crystal; space group; system; method; remark; result
Ta4ZnC2P; #187; indium at the zinc position, 1-in-4 replacement; WC; -; DOS near EF (about ±0.4 eV) 0.332 states/eV per atom
Ti3Ta; Imm2; (100) surface, 5.6 Å film; rev-vdW-DF2; doubtful: it includes the strain energy of another functional's geometry; γ_surf 2.23 J m⁻²
(1 0 0)-oriented Mg2AgAlSe4 surface; #121; 8.9 Å slab; MACE-MPA-0 (machine-learned potential); -; γ_surf 0.73 J m⁻²
ZrTa2; #227; -; DFT-HSE06; -; DOS near EF (about ±0.4 eV) 1.735 states/eV per atom
Fe2CoGaC; #10; boron at the carbon position, 1-in-6 replacement; GAM; -; "DOS near EF (about ±0.4 eV) 0.861 states/eV per atom; DOS spin polarization near EF -54.39 %; total magnetic moment per cell 30.25 Bohr magnetons; maximum site-projected spin moment 2.220 Bohr magnetons"
Zr3N2; #167; lead at the zirconium position, doped with 16.7% lead; rSCAN; -; DOS near EF (about ±0.4 eV) 0.342 states/eV per atom
(0 0 1)-oriented scheelite-type LiBiF4 surface; -; 11.2 Å slab; DFT-HSE06; -; γ_surf 0.50 J m⁻²
Ta2WCu; -; (110)-oriented film, thickness ≈ 9 Å, Rh substituted for the outermost Cu; DFT-HSE06; -; work function Φ 4.81 eV
MgCd3SeSTe2; Cm; -; GLLB-SC; -; electron band mass 0.14 m_0
PbSnSSe; R-3m; -; DFT-HSE06; doubtful: the gap is so narrow that the bands may be inverted; electron band mass 0.10 m_0
LiCaSn; #187; -; DFT-r2SCAN; -; DOS near EF (about ±0.2 eV) 0.363 states/eV per atom
Ba2F2BrI; #99; tellurium at the bromine position, 1-in-4 replacement; DFT-r2SCAN; -; total magnetic moment per cell 1 Bohr magnetons